{"compound": "magnesium copper oxide (Mg2CuO3)", "space_group": "Immm", "system": "+0.8% uniaxial strain along [010]", "method": "GGA-PBE", "volume [Å3/atom]": 9.7}
{"compound": "ordered Sc0.5In0.5N", "space_group": "C2/m", "method": "GGA-PBEsol", "Debye characteristic temperature from elastic data [K]": 606.9}
{"compound": "intermetallic YSn3", "space_group": "Pm-3m", "method": "DFT-LDA", "G_VRH [GPa]": 22.84, "Young's modulus (Voigt–Reuss–Hill average) [GPa]": 61.83, "single-crystal elastic constant C11 [GPa]": 86.85, "single-crystal elastic constant C12 [GPa]": 62.11, "single-crystal elastic constant C44 [GPa]": 34.41, "isotropic Poisson ratio (VRH)": 0.353}
{"compound": "21R-SiC", "space_group": "R3m", "system": "+1.6% biaxial strain in the (10-10) plane, other dimensions held", "experimental value": "unstrained SiC (phase not stated): hole mass = 1 m_e", "method": "GFN1-xTB (tight binding)", "hole eff. mass (directional harmonic avg.) [m_0]": 0.992}
{"compound": "InAlGa2O6", "space_group": "Cm", "method": "r2SCAN0", "calculated E_g^dir [eV]": 5.011}
{"compound": "intermetallic NiIn3", "space_group": "Immm", "method": "DFT-LDA", "volume [Å3/atom]": 19.8}
{"compound": "iron hafnium niobium oxide (FeHf2NbO8)", "space_group": "Cmm2", "method": "GGA-PBE", "remark": "doubtful", "hole eff. mass (directional harmonic avg.) [m_0]": 1.743}
{"compound": "iron iodide (FeI2)", "system": "2D sheet", "method": "GGA-PBEsol", "electronic DOS in a window of about ±0.2 eV centered on the Fermi energy [states/eV per atom]": 1.141, "spin polarization near the Fermi level [%]": -99.94, "maximum site-projected spin moment [Bohr magnetons]": 3.414}